formula & space group & functional & mean atomic volume [Å3/atom] \\
\hline
Li$_2$Sr$_3$Sc$_2$O$_5$Te$_2$ & I4/mmm & DFT-r2SCAN & 17.9 \\